Simulation summary

rSCAN run on Tl2PdHgCl6 (space group C2/m, #12) finished: calculated minimum direct energy gap = 1.873 eV
vdW-DF run on TiIr2 (space group Cmmm, #65) finished: enthalpy of formation = -0.81 eV/atom
r2SCAN+D3(BJ)-ATM run on CaZrTeO6 (space group P312, #149), N_O, 1-in-18 replacement finished: net spin magnetisation per cell = 1 μB, maximum spin magnetic moment on a single atom = 0.718 μB
r2SCAN0 run on Rb2Ag2SeTe (space group P-6m2, #187), Ag_Te^×, supercell of 24 atoms (remark: doubtful) finished: calculated largest eigenvalue gap in the neighborhood of the Fermi level = 1.292 eV
HSE12 run on rhombohedral Po finished: calculated E_gap = 0.00 eV [measured: band gap 0 eV (β, simple rhombohedral, metallic, no gap)]
r²SCAN run on MgW4Ir5 (space group P4/mmm), (110) surface, 5.9 Å film finished: WF = 4.76 eV
HSE06 run on InAlBP3(100) surface (space group Pmn2_1, #31), 11.1 Å slab finished: surface energy σ = 0.59 J/m²
r²SCAN run on In2GaAl3P6 (space group Pm), neutral In interstitial, 24-atom cell, from the pure elements finished: defect formation energy = 4.17 eV
GGA-PBEsol run on VSe (space group Cmcm, #63) finished: maximum spin magnetic moment on a single atom = 2.081 μB
GGA-PBEsol run on Yb5Ag3 (space group Fmmm), neutral N interstitial, 32-atom cell, Yb-rich (remark: doubtful) finished: defect formation energy = -2.33 eV
LDA run on K2FeGeTe4 (space group I-42m), Cu substituting for Fe, 1 in 4 finished: net spin magnetisation per cell = 12.99 μB, maximum spin magnetic moment on a single atom = 3.361 μB
GGA-PBEsol run on Li2EuGeS4 (space group I-42m), (100) surface, 13.0 Å film finished: E_vac − E_CBM = 4.32 eV